When Sc3Mg5 (space group Im-3m) is calculated with r2SCAN, the magnetic moment is 0.00 μB per atom. When Ir2AlB2 (space group I4/mmm) is calculated with r2SCAN, the quadrupole coupling size (B) is 1.17 MHz and the highest NQR line (B) is 0.586 MHz. We ran r2SCAN on La2Pt3Ga5 (space group Ibam) and found that its interband ε2 (0.5 eV) is 80, its interband ε2 (0.75 eV) is 55, its interband ε2 (1 eV) is 35, its interband ε2 (1.25 eV) is 29, its interband ε2 (1.5 eV) is 23 and its interband ε2 (2 eV) is 13. We ran r2SCAN on Th2Hg (space group I4/mcm) and found that its bulk modulus is 74 GPa. When Ag2As3 (space group C2/m) is calculated with r2SCAN, the electron effective mass is 0.27 electron masses. When CrCoGe (space group P63/mmc) is calculated with r2SCAN, the electrons per atom (filled shells, Cr 3d) is 5.1, the band centre from the Fermi level (filled shells, Cr 3d) is -2.40 eV, the electrons per atom (filled shells, Co 3d) is 8.0, the band centre from the Fermi level (filled shells, Co 3d) is -1.83 eV, the electrons per atom (filled shells, Ge 4s) is 1.4 and the band centre from the Fermi level (filled shells, Ge 4s) is -9.83 eV. When Ag2PbZrCl8 (space group P-1) is calculated with r2SCAN+rVV10, the mean Bader basin volume (Ag) is 21.4 Å³, the mean Bader basin volume (Pb) is 24.5 Å³, the mean Bader basin volume (Zr) is 11.7 Å³ and the mean Bader basin volume (Cl) is 28.9 Å³. When CaAg11Zn (space group C2/m) is calculated with r2SCAN, the plasma frequency is 6.10 eV, the rms Fermi velocity is 9.51 ×10⁵ m/s, the resistivity times mean free path is 13.3 ×10⁻¹⁶ Ω m², the lowest plasma frequency is 5.50 eV, the highest plasma frequency is 6.49 eV and the resistivity times mean free path along best axis is 12.3 ×10⁻¹⁶ Ω m². We ran r2SCAN on Co2RuGa3 (space group P4/mmm) and found that its permittivity at 633 nm (ε1) is -0.46 and its permittivity at 633 nm (ε2) is 17. When Li5CuF8 (space group R-3m) is calculated with r2SCAN, the energy above hull is 9 meV/atom, the cohesive energy is 4.10 eV/atom and the density is 3.06 g/cm³. We ran HSE06 on CaTeO3 (space group Pnma) and found that its computed band gap is 4.70 eV. We ran r2SCAN on Sc7SiS5 (space group Cmcm) and found that its states at the Fermi level per eV per atom of its element (Sc 3d) is 0.99, its states at the Fermi level per eV per atom of its element (Si 3p) is 0.098 and its states at the Fermi level per eV per atom of its element (S 3p) is 0.060. We ran r2SCAN+U on orthorhombic Na2Fe(PO4)F and found that its effective density of valence states at 300 K is 7.9e+20 per cm³, its distance to the next valence band of its spin is 0.00 eV and its distance to the valence top of the other spin is 1.25 eV. When YRu2Zn2C (space group P4/mmm) is calculated with r2SCAN (remark: metallic, and in good metals electrons carry most of the heat), the bulk over shear modulus is 1.92, the longitudinal sound speed is 6.03 km/s, the transverse sound speed is 3.34 km/s, the mean sound speed is 3.72 km/s, the Debye temperature is 450 K and the minimum lattice thermal conductivity is 1.2 W/(m K). We ran r2SCAN+rVV10 shifted to the HSE06 gap on Mg5MnSb4 (space group P3m1) and found that its computed onset above band gap is 0.52 eV, its onset of direct absorption at 10 per μm is 1.90 eV, its direct absorption at 589 nm is 18 per μm and its efficiency of an ideal solar cell 0.5 μm thick by direct absorption is 18.0 %. We ran r2SCAN on Mg3CdO4 (space group Pmn21) and found that its mean Bader charge (Mg) is 1.73 e, its mean Bader charge (Cd) is 1.16 e and its mean Bader charge (O) is -1.59 e. When NaMn3V4O12 (space group C2/m) is calculated with r2SCAN+U, the field gradient Vzz (Na) is 0.12 ×10²¹ V/m², the field gradient's asymmetry (Na) is 0.27, the quadrupole coupling size (Na) is 0.308 MHz and the highest NQR line (Na) is 0.156 MHz. When Ir3Ga4 (space group R-3m) is calculated with r2SCAN, the states at Fermi level with spin-orbit coupling is 0.47 per eV per atom. When Zr6VBi2 (space group P-62m) is calculated with r2SCAN, the electrons per atom (filled shells, Bi 6p) is 3.7 and the band centre from the Fermi level (filled shells, Bi 6p) is -3.52 eV. We ran r2SCAN on TlHgVO5 (space group C2/c) and found that its electron mass (along b) is 0.68 m_e, its electron mass (along c) is 0.80 m_e and its electron mass (normal to the bc plane) is 1.2 m_e. When La2AgAu (space group Pmn21) is calculated with r2SCAN, the field gradient Vzz (Ag) is -7.80 ×10²¹ V/m² and the field gradient's asymmetry (Ag) is 0.64. When CsLi2UBr6 (space group C2/c) is calculated with r2SCAN+U, the mean Bader basin volume (Cs) is 40.1 Å³, the mean Bader basin volume (Li) is 4.1 Å³, the mean Bader basin volume (U) is 23.4 Å³ and the mean Bader basin volume (Br) is 45.2 Å³. We ran r2SCAN+U on PuP2IO8 (space group C2/m) and found that its formation energy is -2.33 eV per atom. When C16H10Cl4O6Zn (space group P-1) is calculated with r2SCAN+rVV10, the elastic constant (C45) is 3.0 GPa, the elastic constant (C46) is -1.7 GPa and the elastic constant (C56) is 0.6 GPa. When Ba2Pd (space group R3m) is calculated with r2SCAN+rVV10, the nearest neighbours (Ba–Pd) is 3.14 Å. When Cd2Nb2O7 (space group Ima2) is calculated with r2SCAN, the mean Bader basin volume (Cd) is 15.3 Å³, the mean Bader basin volume (Nb) is 8.8 Å³ and the mean Bader basin volume (O) is 13.2 Å³. We ran HSE06 on Ca4Nb2O9 (space group P1) and found that its computed band gap with spin-orbit coupling is 4.08 eV. When Cs2TlMnCl6 (space group Fm-3m) is calculated with r2SCAN+U+rVV10, the largest spin moment within a sphere is 4.27 μB. When Sc2NiAs2 (space group P63mc) is calculated with r2SCAN, the volume is 17.5 Å³ per atom. We ran r2SCAN on HfRuTe (space group F-43m) and found that its elastic constant (C11) is 249 GPa, its elastic constant (C12) is 111 GPa and its elastic constant (C44) is 65.1 GPa. We ran r2SCAN+rVV10 on CsMnP2S7 (space group C2) and found that its volume is 24.9 Å³ per atom. We ran r2SCAN+rVV10 on C12H13NO2 (space group P21) and found that its bulk over shear modulus is 1.94, its longitudinal sound speed is 3.54 km/s, its transverse sound speed is 1.96 km/s, its mean sound speed is 2.18 km/s, its Debye temperature is 313 K and its minimum lattice thermal conductivity is 0.96 W/(m K).